Simulation summary

Within HSE06, Sr_Ta in monoclinic Sr2TaN3 (space group #15) is found to have a transition level ε(+3/+2) measured from the VBM of 1.09 eV, a transition level ε(+3/+2) measured down from the CBM of 2.42 eV, a transition level ε(0/-3) measured from the VBM of 2.42 eV and a transition level ε(0/-3) measured down from the CBM of 1.09 eV. V_Cd (q = 0) in cubic CdZn3Te4 (space group #215) (Cd-rich regime) was studied in r2SCAN+rVV10, where its unrelaxed E_form equals 3.02 eV and its ΔM_tot equals 0.0 μ_B. Within r2SCAN+rVV10, the (0121) facet of orthorhombic BaSrZn3 (space group #63) (Ba termination above 2 Zn (out of Sr2Zn6), Ba, half a plane of Sr2Zn6, Ba, Sr2Zn4 (out of Sr2Zn6) and Ba) is found to have a work function φ of 2.78 eV. The (011) surface of C12H8Ca2O6 (space group P21/c) (ending in HO (out of CHO) over H (out of CH), Ca, O, HO, H and O and, on the other side, ending in HO over H, CH, C (out of CH), C (out of CHO) and H2O) was studied in r2SCAN+rVV10, where its mean surface excess energy per unit area equals 0.41 J/m^2, its E − E_VBM of occupied surface states equals 0.34 eV and its mean direction-averaged surface stress (tensile positive) equals 0.0 N/m. Fe_In in rhombohedral InAlAs2 (space group #160) was studied in r2SCAN+rVV10 with HSE06 band edges, where its transition level ε(0/-1) measured from the VBM equals 0.82 eV and its transition level ε(0/-1) measured down from the CBM equals 0.56 eV. A random substitutional alloy of BaAgSb0.267P0.733 (space group #194) was studied in HSE06, where its theoretical energy gap equals 0.72 eV. Within r2SCAN+rVV10 with HSE06 band edges, Co on Cu's site in Cu2CdGeTe3S (space group Cm) (remark: further charges may be stable) is found to have a transition level ε(+1/0) measured from the VBM of 0.38 eV and a transition level ε(+1/0) measured down from the CBM of 0.38 eV. Within r2SCAN, the (110) facet of cubic perovskite strontium stannate (half a plane of O termination above SrSnO) is found to have an outward relaxation of surface O atoms relative to the slab center of -0.46 Å. Within r2SCAN, CaAl2O4 (space group P63) is found to have an E_f of -3.31 eV atom⁻¹. Experiment gives CaAl2O4 (amorphous) a formation enthalpy of -545 kcal/mol (298 K, glass). V_O in cubic Mg6ZrO8 (space group #225) (Wyckoff site 24e at 0.24, 0, 0, growth conditions giving the lowest defect formation energy) was studied in r2SCAN with HSE06 band edges (remark: The perfect crystal gains by a distortion that a defect or a carrier set off in another calculation, so it is probably unstable at 0 K, and these numbers are for the undistorted form), where its formation energy with the Fermi level at midgap equals 0.65 eV. Within r2SCAN with HSE06 band edges, V_Ta in wolframite-type gallium tantalate (space group #13) (in the growth environment that most promotes this defect) (remark: further charges may be stable) is found to have a formation energy at the VBM for charge state -3 of 14.82 eV, a formation energy at the VBM for charge state -4 of 16.94 eV and a formation energy at the VBM for charge state -5 of 19.67 eV. Interstitial Cl in 4H-SiC (space group P63mc) was studied in HSE06, where its transition level ε(+1/0) measured from the VBM equals 2.78 eV and its transition level ε(+1/0) measured down from the CBM equals 0.36 eV. The (010) facet of orthorhombic Zn2SiO5 (space group #44) (2 O termination above 2 Zn, from the bulk band edges) was studied in r2SCAN, where its EA equals 4.33 eV. The (111) facet of A15 Nb3Ir (3 Nb termination above Ir and, on the other side, Ir termination above 3 Nb) was studied in r2SCAN, where its mean surface excess energy per unit area equals 2.87 J/m^2 and its mean direction-averaged surface stress (tensile positive) equals 3.1 N/m. The (101) facet of orthorhombic Ba2SrAs4 (space group #43) (As termination above As and 2 Ba, from the bulk band edges) was studied in HSE06, where its valence band maximum below the vacuum level equals 3.55 eV. The (10-10) facet of hexagonal La3BeVS7 (space group #173) (La termination above S, S and BeS, from the bulk band edges) was studied in HSE06, where its valence band maximum below the vacuum level equals 3.02 eV. Within r2SCAN+rVV10 with HSE06 band edges, In_Te in tetragonal silver indium telluride (space group #122) is found to have a N_unpaired (q = +1) of 0.00, a N_unpaired (q = 0) of 1 and a N_unpaired (q = -1) of 0.00. Within r2SCAN with HSE06 band edges, V_S in zinc-blende magnesium sulfide is found to have a transition level ε(+2/+1) measured from the VBM of 2.24 eV, a transition level ε(+2/+1) measured down from the CBM of 2.29 eV, a transition level ε(+1/0) measured from the VBM of 2.47 eV and a transition level ε(+1/0) measured down from the CBM of 2.05 eV. Within r2SCAN with HSE06 band edges, Mg_Cu in monoclinic Cu2HgSiSe3S (space group #8) (in the growth environment that most promotes this defect) is found to have a formation energy with the Fermi level at midgap of 0.54 eV. Within PBE0, Y_La-O_i in hexagonal lanthana (remark: the host may rearrange around O_i(+2)) is found to have a binding energy E_b (Y_La (q = 0) + O_i (q = +2) -> (Y_La–O_i) (q = +2), energy cost of separating the pair) of 0.78 eV. The (001) facet of tetragonal YbPb (space group #123) (Yb termination above Pb) was studied in r2SCAN, where its work function φ equals 3.37 eV. V_Sc in monoclinic CaAgScS3 (space group #11) (in the growth environment that most promotes this defect) was studied in r2SCAN with HSE06 band edges (remark: further charges may be stable), where its formation energy at the VBM for charge state -3 equals 1.83 eV. La on Ba's site in BaSnS3 (space group Pnma) was studied in HSE06 (remark: further charges may be stable), where its transition level ε(+1/0) measured from the VBM equals 1.65 eV and its transition level ε(+1/0) measured down from the CBM equals 0.04 eV. A random substitutional alloy of BiSbMgO6 (space group #136) was studied in HSE06, where its theoretical energy gap equals 1.73 eV. Within r2SCAN with HSE06 band edges, Ba_Ge in germanium (remark: further charges may be stable) is found to have a N_unpaired (q = 0) of 0.00, a N_unpaired (q = -1) of 1 and a N_unpaired (q = -2) of 0.00. Within r2SCAN, the (001) surface of SrRuIrAs2 (space group I-4m2) (ending in half a plane of Sr over As) is found to have an outward relaxation of surface Sr atoms relative to the slab center of -0.53 Å. Within HSE06, the (101) surface of Na2Mg2NiH6 (space group Pnma) (ending in Na over NaH2, from the bulk band edges) is found to have an EA of 0.75 eV. Ti on Zr's site next to a vacancy of Zr in monoclinic ZrO2 (space group P21/c) was studied in HSE06 (remark: the host may rearrange around Ti_Zr–v_Zr(0); Ti_Zr–v_Zr can rearrange into a lower defect; the host may rearrange around v_Zr(0); v_Zr can rearrange into a lower defect), where its binding energy E_b (Ti_Zr (q = 0) + V_Zr (q = 0) -> (Ti_Zr–V_Zr) (q = 0), energy cost of separating the pair) equals 0.44 eV. Within r2SCAN, V_Co (q = 0) in cubic Co2CrGa (space group #225) (Co-rich regime) is found to have an unrelaxed E_form of 1.56 eV and a ΔM_tot of 1.2 μ_B. Within HSE06, triclinic vanadium(III) chloride (space group #2) is found to have a theoretical band gap energy E_g of the free-standing monolayer of 2.90 eV. Within HSE06, Mo_In-V_In in bixbyite indium(III) oxide (remark: the host may rearrange around Mo_In–v_In(+3); v_In(+2) can rearrange into a lower defect; the host may rearrange around v_In(+2)) is found to have a binding energy E_b (Fermi level at the host's own trapped hole's level, energy cost of separating the pair) of 0.06 eV. La_Ca in orthorhombic CaZnO2 (space group #33) (in the growth environment that most promotes this defect) was studied in r2SCAN with HSE06 band edges, where its formation energy with the Fermi level at midgap equals -0.62 eV.